DFT results

r2SCAN predicts that a Ga atom (bonded to 4 O; 3.71 Å from the defect) at interstitial H (charge -1; as a hydroxyl; nearest metals Ga at 2.4 Å, In at 2.5 Å, Ga at 2.8 Å, Ga at 2.9 Å and In at 3.0 Å) in amorphous InGaZnO_x (In/Ga/Zn molar ratio 1/2/1) (remark: not checked against measurements; a learned potential made the glass; it may ionize in a larger cell; metals trap two of the electrons, and in HSE06 such forms are almost never as stable as charge +1; includes a lasting rearrangement of the glass; without the cell's charged background, about 0.2 eV higher per unit of positive charge; with the core hole its sign may differ) has an initial-state Ga 1s binding energy relative to the average for gallium in the defect-free film of -0.11 eV and a Ga 1s binding energy shift without final-state effects, relative to the same atom in the absence of the defect of 0.02 eV. r2SCAN gives a Ga atom (bonded to 4 O; 2.38 Å from the defect) at interstitial H (charge -1; as a hydroxyl; nearest metals Ga at 2.4 Å, In at 2.6 Å, Ga at 2.6 Å, In at 3.0 Å and Zn at 3.1 Å) in amorphous InGaZnO_x (In/Ga/Zn molar ratio 2/3/1) (remark: not checked against measurements; a learned potential made the glass; metals trap two of the electrons, and in HSE06 such forms are almost never as stable as charge +1; without the cell's charged background, about 0.2 eV higher per unit of positive charge; with the core hole its sign may differ) an initial-state Ga 1s binding energy relative to the average for gallium in the defect-free film of 0.12 eV and a Ga 1s binding energy shift without final-state effects, relative to the same atom in the absence of the defect of 0.26 eV. r2SCAN gives a Ga atom (bonded to 4 O; 2.90 Å from the defect) at interstitial H (charge -1; as a hydroxyl; nearest metals Zn at 2.4 Å, In at 2.5 Å, In at 2.5 Å, In at 2.6 Å and Ga at 2.9 Å) in InGaZnO4 in a low-density amorphous state at 5.53 g/cm³ (remark: not checked against measurements; a learned potential made the glass; it may ionize in a larger cell; metals trap two of the electrons, and in HSE06 such forms are almost never as stable as charge +1; without the cell's charged background, about 0.2 eV higher per unit of positive charge; with the core hole its sign may differ) an initial-state Ga 1s binding energy relative to the average for gallium in the defect-free film of 0.08 eV and a Ga 1s binding energy shift without final-state effects, relative to the same atom in the absence of the defect of -0.14 eV. r2SCAN predicts that a Ga atom (bonded to 4 O; 3.22 Å from the defect) at an O vacancy holding one H (charge -1; as H on metal; the missing O was bonded to 1 In and 2 Ga; nearest metals Ga at 1.7 Å, In at 1.8 Å, Ga at 2.3 Å, Ga at 3.2 Å and Ga at 3.3 Å) in amorphous InGaZnO_x (In/Ga/Zn molar ratio 1/4/1) (remark: not checked against measurements; a learned potential made the glass; metals trap two of the electrons, and in HSE06 such forms are almost never as stable as charge +1; without the cell's charged background, about 0.2 eV higher per unit of positive charge; with the core hole its sign may differ) has an initial-state Ga 1s binding energy relative to the average for gallium in the defect-free film of 0.12 eV and a Ga 1s binding energy shift without final-state effects, relative to the same atom in the absence of the defect of 0.13 eV. r2SCAN gives a Ga atom (neighbours O at 1.89, 1.89 and 1.90 Å; H at 1.57 Å; nearest metal Zn at 2.97 Å; 1.57 Å from the defect) at an O vacancy holding two H (charge +2; as one H on metal and a hydroxyl; the missing O was bonded to 3 In and 1 Ga; nearest metals Ga at 1.8 Å, In at 2.3 Å, In at 2.5 Å, In at 2.5 Å and Ga at 3.6 Å) in amorphous InGaZnO_x (In/Ga/Zn molar ratio 2/1/2) (remark: not checked against measurements; a learned potential made the glass; without the cell's charged background, about 0.2 eV higher per unit of positive charge; with the core hole its sign may differ) an initial-state Ga 1s binding energy relative to the average for gallium in the defect-free film of 0.54 eV and a Ga 1s binding energy shift without final-state effects, relative to the same atom in the absence of the defect of 0.28 eV. r2SCAN gives a Ga atom (bonded to 4 O; 3.57 Å from the defect) at an O vacancy holding one H (charge -1; as H on metal; the missing O was bonded to 1 Ga and 2 Zn; nearest metals Zn at 1.8 Å, Zn at 2.1 Å, Zn at 2.7 Å, Zn at 2.7 Å and Ga at 2.9 Å) in gallium zinc oxide (amorphous, 1 Ga per 5 Zn) (remark: not checked against measurements; a learned potential made the glass; metals trap two of the electrons, and in HSE06 such forms are almost never as stable as charge +1; without the cell's charged background, about 0.2 eV higher per unit of positive charge; with the core hole its sign may differ) an initial-state Ga 1s binding energy relative to the average for gallium in the defect-free film of -0.38 eV and a Ga 1s binding energy shift without final-state effects, relative to the same atom in the absence of the defect of 0.06 eV. r2SCAN predicts that a Ga atom (bonded to 5 O; 3.29 Å from the defect) at an O vacancy holding one H (charge -1; as H on metal; the missing O was bonded to 3 In and 1 Zn; nearest metals In at 1.7 Å, In at 2.1 Å, In at 2.5 Å, In at 2.7 Å and Zn at 3.7 Å) in amorphous InGaZnO_x (In/Ga/Zn molar ratio 3/1/2) (remark: not checked against measurements; a learned potential made the glass; it may ionize in a larger cell; metals trap two of the electrons, and in HSE06 such forms are almost never as stable as charge +1; without the cell's charged background, about 0.2 eV higher per unit of positive charge; with the core hole its sign may differ) has an initial-state Ga 1s binding energy relative to the average for gallium in the defect-free film of -0.31 eV and a Ga 1s binding energy shift without final-state effects, relative to the same atom in the absence of the defect of 0.02 eV. r2SCAN gives a Ga atom (bonded to 5 O; 3.83 Å from the defect) at interstitial H (charge -1; as H on metal; nearest metals Zn at 1.9 Å, In at 1.9 Å, Ga at 2.6 Å, In at 2.8 Å and Zn at 2.8 Å) in amorphous InGaZnO_x (In/Ga/Zn molar ratio 1/3/2) (remark: not checked against measurements; a learned potential made the glass; usually not the lowest form at this charge; includes a lasting rearrangement of the glass; without the cell's charged background, about 0.2 eV higher per unit of positive charge; with the core hole its sign may differ) an initial-state Ga 1s binding energy relative to the average for gallium in the defect-free film of -0.13 eV and a Ga 1s binding energy shift without final-state effects, relative to the same atom in the absence of the defect of 0.07 eV.